DFT results

With r²SCAN, we obtain for a Rh contact on AlGaAs2(110) an interfacial energy σ of -0.10 J/m2.

With r²SCAN, we obtain for a V3Pt contact on AlSb(110) an interfacial energy σ of 0.56 J/m2.

Calculations on a Ti3Sb contact on α-Ga2O3(11-20) with r²SCAN yield an interfacial energy σ of -4.38 J/m2.

Calculations on a CuZn contact on GaN(000-1) with r²SCAN yield an interfacial energy σ of 1.38 J/m2.

With r²SCAN, we obtain for LaTe on InAlAs2(001) an interfacial energy σ of 0.44 J/m2.

With r²SCAN, we obtain for a VPt2 contact on Si(111) an interfacial energy σ of -0.51 J/m2.

Calculations on Pd3Sn on SiGe(110) with r²SCAN yield an interfacial energy σ of 0.19 J/m2.

With r²SCAN, we obtain for HfRh3 on 3C-SiC(001) an interfacial energy σ of 1.50 J/m2.